{"formula": "orthorhombic TiTaIrNi5 intermetallic", "sg": "Pmm2", "case": "-0.5% biaxial strain in the (010) plane", "xc": "HSE12", "volume [Å³ per atom]": 12.1}